First-principles data

formula	symmetry	system	theory	remark	result
O-site F at the (11-20) 180° domain boundary in R3c LiNbO3	-	the Y wall, charge +1, defect at (0.25, 0.625, 0.875) of the non-polar parent's rhombohedral cell, one defect per 82 Å² of wall	LDA on r²SCAN+rVV10 geometries	not checked against measurements	energy barrier for moving the defect-free domain wall over the same wall area 0.141 eV
interstitial O2 molecule in 1:4:1 amorphous In-Ga-Zn oxide (ratio In:Ga:Zn)	-	at a site beside a void where it rests at charge 0 as a triplet O2 molecule, with O bonded to no metal, and O bonded to no metal, Fermi level at the conduction band minimum, against O2 gas	r2SCAN meta-GGA	a learned potential made the glass; not checked against measurements, and a related check on crystals missed; without dispersion; one site in one model	energy required to form the defect in charge state 0 0.55 eV; energy required to form the defect in charge state -1 -0.19 eV; energy required to form the defect in charge state -2 -0.73 eV
Mo vacancy on Al-terminated C2/m Al8Mo3(100)	-	ideal cut, lowest-energy termination, cell with β = 101°	RPBE	not checked against measurements; uses lower magnetic states in which it wasn't relaxed	effective formation energy (stoichiometric bulk reference, 300 °C) 0.49 eV
InGaZnO4	P2/m	Li on Zn's site, with its cations ordered, net spin 2 μB at charge +1 and 1 μB at charge 0	HISS	this method missed its lab check	transition level ε(0/+) measured from the VBM 0.72 eV; transition level ε(0/+) measured down from the CBM 3.32 eV